{"compound": "ordered WSe1.5Te0.5", "space_group": "P-6m2, no. 187", "method": "rVV10", "formation energy [eV/atom]": -0.3}